We ran r2SCAN on Li2ReF6 (P4_2/mnm, no. 136) and found that its rhenium 5d occupation number per atom is 4.3, its band center ε_5d − E_VBM of occupied Re states is -3.52 eV, its fluorine 2p occupation number per atom is 5.6 and its band center ε_2p − E_VBM of occupied F states is -5.26 eV.
When La3Y3ScSe8 (R-3m, no. 166) is calculated with r2SCAN+rVV10, the selenium 4p occupation number per atom is 4.6 and the band center ε_4p − EF of occupied Se states is -4.49 eV.
When Ca13Ga14 (C2/m) is calculated with r2SCAN, the gallium 4s occupation number per atom is 1.3, the band center ε_4s − EF of occupied Ga states is -6.00 eV, the gallium 4p occupation number per atom is 2.8 and the band center ε_4p − EF of occupied Ga states is -2.02 eV.
When Ni15RhAl4 (P4/mmm, no. 123) is calculated with r2SCAN, the nickel 3d occupation number per atom is 8.8, the band center ε_3d − EF of occupied Ni states is -2.15 eV, the rhodium 4d occupation number per atom is 8.4, the band center ε_4d − EF of occupied Rh states is -3.31 eV, the aluminum 3p occupation number per atom is 2.4 and the band center ε_3p − EF of occupied Al states is -4.37 eV.